Simulation summary

According to LDA, trigonal InGa2N3 (space group P3m1, No. 156) (remark: doubtful: it includes the strain energy of another functional's geometry) has an E_rel (reference: Cm ordering, 50% unlike pairs) of 27.06 meV atom⁻¹.
At the GFN1-xTB (tight binding) level, W4S3Se5 (space group Cm) (Cm order with 40% unlike pairs) shows an E_rel (reference: Cm ordering, 50% unlike pairs) of 3.587 meV atom⁻¹.